First-principles data

MACE-MPA-0 (machine-learned potential) run on RbBi2 in Fd-3m finished: volume = 38.1 Å³/atom
r2SCAN meta-GGA run on ZnCd4SeTe4 in Imm2, no. 44 finished: volume = 32.5 Å³/atom
GFN1-xTB (tight binding) run on GaAl2BAs4 in R3m, no. 160 finished: elastic constant C44 = 26.71 GPa, Poisson's ratio (Hill average) = 0.337, Vickers hardness (empirical estimate) = 4.398 GPa, longitudinal speed of sound in a polycrystal = 5.137 km/s, transverse speed of sound in a polycrystal = 2.548 km/s, elastic Debye temperature = 313.2 K
HSE06 hybrid DFT run on YCuAs in P-6m2 finished: theoretical band gap = 0.00 eV